DFT results

- interstitial H at the MoSi2(110)/TaN(0001) coincidence interface (tetragonal MoSi2, N-terminated WC-type TaN), 0.71 nm² of interface per solute atom, surface cell ratio 4:9, relative rotation 0.1°, residual TaN strain 2.8% / 2.5%: r2SCAN (remark: not checked against measurements; an idealized interface, with no sites tried inside the TaN; the host has moments that may be an artifact; the fracture surfaces are metastable) fracture-surface segregation energy of an interstitial solute relative to bulk MoSi2, solute on the TaN side (negative if bound) -2.50 eV
- interstitial O at the coincidence interface of tetragonal MoSi2(110) with bcc Ta(110), one solute atom per 1.06 nm², with Ta strained 1.4% and -3.1% to fit a 3:7 surface-cell match at 24.7° rotation: r2SCAN (remark: not checked against measurements; an idealized interface, with no sites tried inside the Ta; the conductor would break within itself first) energy to move a solute from an interstitial site in bulk MoSi2 to the MoSi2 fracture surface (negative if bound) -4.75 eV
- interstitial N at the coincidence interface of tetragonal MoSi2(110) with N-terminated TiN(111), 0.71 nm² of interface per solute atom, surface cell ratio 4:9, relative rotation 0.1°, residual TiN strain 0.9% / 0.6%: r2SCAN (remark: not checked against measurements; an idealized interface, with no sites tried inside the TiN; the fracture surfaces are metastable) energy to move a solute from an interstitial site in bulk MoSi2 to the MoSi2 fracture surface (negative if bound) -4.41 eV